First-principles data

## loss of chlorine to the surface, cyclo[C(CH₂CH₃)(SiCl)CHCHCHCH]* → cyclo[C(CH₂CH₃)(Si)CHCHCHCH]* + Cl*, on Ru/Si-terminated CsCl-type RuSi(110)
harmonic transition-state theory on optB88-vdW//rev-vdW-DF2 results
remark: the same calculation in rev-vdW-DF2 missed its lab check on barriers
log10 of the forward rate constant in s⁻¹ at 200 °C: 4.8
log10 of the forward rate constant in s⁻¹ at 300 °C: 6.2
log10 of the forward rate constant in s⁻¹ at 400 °C: 7.2
log10 of the reverse rate coefficient in s⁻¹ per surface site at 300 °C, for unit coverages of the reacting species: 12.1

## CF₃C(O)₂CHC(CF₃)O* fragmentation step giving CHC(CF₃)O* + CF₃C(O)O* on an Ir(111) slab
harmonic transition-state theory on optB88-vdW//rev-vdW-DF2 results
remark: the same calculation in rev-vdW-DF2 missed its lab check on barriers
log10 of the forward rate constant in s⁻¹ at 200 °C: 11.6
log10 of the forward rate constant in s⁻¹ at 300 °C: 11.9
log10 of the forward rate constant in s⁻¹ at 400 °C: 12.1
log10 of the reverse rate coefficient in s⁻¹ per surface site at 300 °C, for unit coverages of the reacting species: 3.2

## elementary step CH₃C(O)₂CHC(CH₃)O* + O* → CH₃C(O)₂CHC(CH₂)O* + OH* on Mo(111)
harmonic transition-state theory on optB88-vdW//rev-vdW-DF2 results
remark: the same calculation in rev-vdW-DF2 missed its lab check on barriers
200 °C forward rate constant per site at unit coverages, log10(k/s⁻¹): 7.3
300 °C forward rate constant per site at unit coverages, log10(k/s⁻¹): 8.3
400 °C forward rate constant per site at unit coverages, log10(k/s⁻¹): 8.9
log10 of the reverse rate coefficient in s⁻¹ per surface site at 300 °C, for unit coverages of the reacting species: 10.5

## CH₃NC(CH₃)NCH* fragmentation step giving CH₃CNCH₃* + HCN* on an Ru(10-11) slab
harmonic transition-state theory on RPBE//rev-vdW-DF2 results
log10 of the forward rate constant in s⁻¹ at 200 °C: 4.3
log10 of the forward rate constant in s⁻¹ at 300 °C: 5.7
log10 of the forward rate constant in s⁻¹ at 400 °C: 6.8
log10 of the reverse rate coefficient in s⁻¹ per surface site at 300 °C, for unit coverages of the reacting species: 3.1